TASK predicts that a substitutional Hg impurity at the Al site (Hg_{Al}) in Al₂BiSbO₈ in Cmmm, no. 65 (1 in every 4 substituted) (remark: doubtful) has a net spin moment of the cell of 0.499 μB and a largest spin moment on one atom of 0.113 μB.
r²SCAN gives a (101̄0)-oriented Ba₂Pt₄InSn surface in P3̄m1, no. 164 (t_film = 4.0 Å) a mean distance to the nearest neighbour of 2.745 Å, a distance between the film's outermost nuclei of 4.474 Å and a shortest distance between two atoms of 2.723 Å.
HSE06 predicts that a slab cut parallel to the (100) plane of IrZn₈ (slab thickness ca. 8 Å, Miller indices {110} referred to the underlying cubic lattice) has a work function of 3.8 eV.
PET-OMat-S (machine-learned potential) predicts that Y₃Cu₄Si₂ in C2/m, no. 12 (remark: without LO-TO splitting) has a top optical phonon of 326 cm-1.
LDA gives a neutral Sc monovacancy (V_{Sc}) (8-fold site) in Sc₅As₃ in P6₃/mcm, no. 193 (simulation box of 48 atoms) a density of states within about 0.4 eV of the Fermi level of 0.772 states/eV per atom.
r²SCAN gives a substitutional Ag impurity at the Mg site (Ag_{Mg}) in Mg₄Bi₃ in I4̄3d, no. 220 (x_Ag = 6.25%) a lattice constant a of 9.033 Å, a mean distance from the doped site to its 9 nearest neighbours of 3.113 Å and a change in volume per atom of 1.263 %.
PET-MAD-S 1.6 (machine-learned potential) predicts that neutral Zn on the Ga site (Zn_{Ga}) in Sc₄RhZnGa₂ in R3̄m, no. 166 (32-atom supercell, referenced to the pure elements) has a defect formation energy of 0.3 eV.
r2SCAN+D3(BJ) predicts that a neutral As vacancy (site 3 of 3) in Ga3As2Sb in P-4m2 (24-atom cell) has a theoretical gap between filled and empty levels of 0.000 eV.
PET-OMAD-S+D3(BJ) (machine-learned potential) predicts that Pt substituting for Sn in ZrSnS2Se2 in C2/m (1 in 6) has a substitution energy of 0.3 eV.
HSE06 gives CdZn₂O₃ in Cc, no. 9 an energy of formation of -1.3 eV/atom.
LDA gives a neutral Si monovacancy (V_{Si}) in CaIrCoSi₂ in I4̄m2, no. 119 (simulation box of 25 atoms) a density of states within about 0.4 eV of the Fermi level of 0.543 states/eV per atom.
HSE12s gives a neutral Ir vacancy in IrRh in Pmmn (32-atom cell) a density of states within about 0.4 eV of the Fermi level of 0.818 states/eV per atom.